compound & symmetry & functional & result \\
\hline
magnesium cyanamide (MgCN$_{2}$) & R$\bar{3}$m, rhombohedral & r2SCAN & rigidity modulus 30.7 GPa; Young's modulus 83.9 GPa; Poisson's ratio ν 0.37; calculated density 2.46 g cm⁻³; inverse volume compressibility 96.3 GPa; universal anisotropy factor A$_{U}$ 17 \\
CoFe$_{12}$Ge$_{3}$ & Pm$\bar{3}$m, cubic & r2SCAN & mean Fe Bader volume 11.3 Å³; mean Co Bader volume 11.8 Å³; mean Ge Bader volume 14.7 Å³ \\